Simulation summary

## amorphous gallium-zinc oxide (1:2 Ga:Zn), Ga atom (bonded to 4 O; 3.42 Å from the defect) at an O vacancy holding two H (charge 0; as two H on metals; the missing O was bonded to 2 Ga and 1 Zn; nearest metals Ga at 1.8 Å, Zn at 2.0 Å, Zn at 2.5 Å, Zn at 2.6 Å and Zn at 3.5 Å)
HSE06 on r2SCAN geometries results
remark: such values missed their lab check; a learned potential made the glass; includes a lasting rearrangement of the glass
⁷¹Ga NMR quadrupolar coupling parameter C_Q: 12.4 MHz

## CuHf₂Sb₃ in P-4m2, tetragonal, DFT-r2SCAN optimised crystal structure
LAK + Boltzmann transport with a constant mean free path results
remark: the same calculation in r2SCAN missed its lab check; a component's sign depends on the scattering that is assumed; so anisotropic that a polycrystal's value can lie far from the mean
weak-field ordinary Hall coefficient at 295 K with the magnetic field along the a axis: -0.780 ×10⁻¹⁰ m³/C
low-field ordinary Hall coefficient R_H at 295 K for B ∥ c: 2.97 ×10⁻¹⁰ m³/C
295 K ordinary Hall coeff. (low field, avg. over directions, − for electrons, + for holes): 0.470 ×10⁻¹⁰ m³/C

## gas-phase conversion of Al(CH₃)₃ to Al(SiCl₃)(CH₃)₂ via silylation by SiHCl₃ with release of CH₄
ωB97X-D3(BJ) results
length of the new aluminum–silicon bond in the first reaction product: 2.44 angstrom
Mayer's bond order for the new aluminum-silicon bond in the first-listed product: 0.79
Hirshfeld charge q(Al) in the first product: 0.52 e
new H–C bond length in the second product: 1.10 angstrom
Mayer bond order between the newly bonded H and C atoms in the second product: 1.00

## gas-phase reaction Rh(allyl)(C2H4)2 → Rh(C2H4)2 + allyl
a collision-limit estimate on r2SCAN-D4//PBE0-D3(BJ) results
remark: not checked against measurements
common logarithm of an upper bound on the high-pressure-limit rate constant in s⁻¹ at 200 °C: -8.5
common logarithm of an upper bound on the high-pressure-limit rate constant in s⁻¹ at 300 °C: -3.6
common logarithm of an upper bound on the high-pressure-limit rate constant in s⁻¹ at 400 °C: -0.2